{"compound": "PdFeCl4", "space_group": "I-4", "system": "substitutional Cr on the Fe site, 1/4 substitution", "method": "DFT (r2SCAN)", "remark": "doubtful", "lattice parameter a [Å]": 7.040, "length of lattice vector c [Å]": 6.343, "⟨dNN⟩ (dopant site, 4-fold coordination) [Å]": 2.245, "per-atom volume change ΔV/V0 [%]": 0.738}
{"compound": "BaCu3O4", "space_group": "Cmmm", "method": "LDA+U", "maximum local spin moment [μB]": 0.002}
{"compound": "Nb", "system": "(001) film, about 14 Å thick, with Mo for the outermost Nb", "method": "HSE12", "E_vac − EF [eV]": 4.42}
{"compound": "Au4Cu4Ge(001)", "space_group": "I4/mmm", "system": "film thickness 7.5 Å", "method": "DFT (PBEsol)", "surface energy γ [J m⁻²]": 1.23}